DFT results

Compound  Space group  Functional  Wavelength (dip in reflectance) [nm]  Reflectance (dip in reflectance) [%]
AuPdLa2  Pmc2_1  r2SCAN  400  39
Cu3PdCa2Sb4  P-4m2  r2SCAN  630  36
CuMoZr2  Fm-3m  r2SCAN  450  47
Sn2ZnIr2  Immm  r2SCAN  410  37
Ba3Au4In4  Immm  r2SCAN  630  51
ZrSiSb2  Pm  r2SCAN  480  53
PdHfMg  P4/nmm  r2SCAN  680  51
RuScY2  Pnma  r2SCAN  560  51